With DFT-HSE06, we obtain for oxygen vacancy near the a-ZrO2/a-Al2O3 interface (2.0 Å into the amorphous Al2O3 from interface 2, at a site bonded to 3 Al + 1 Zr) (remark: one site in one model; a metastable level; includes a wider rearrangement of the stack; not converged with the cell's size; a lower structure may be missing; this method missed its lab check; includes rebonding) a vertical transition level relative to the a-ZrO2 valence band maximum, q = +1 → +2 of 2.65 eV, a Franck-Condon relaxation energy in charge state +2 after the vertical transition from +1 of 1.91 eV and a ΔQ between the relaxed geometries of charge states +2 and +1 of 7.3 amu^½ Å.

Calculations on oxygen vacancy near the a-ZrO2/a-SiO2 interface (0.3 Å into the amorphous ZrO2 from interface 1, at a site bonded to 1 Si + 1 Zr) with DFT-HSE06 (remark: one site in one model; a metastable level; a lower structure may be missing; this method missed its lab check; includes rebonding) yield a vertical transition level relative to the a-ZrO2 valence band maximum, q = +1 → +2 of -0.02 eV, a Franck-Condon relaxation energy in charge state +2 after the vertical transition from +1 of 4.15 eV and a ΔQ between the relaxed geometries of charge states +2 and +1 of 11.4 amu^½ Å.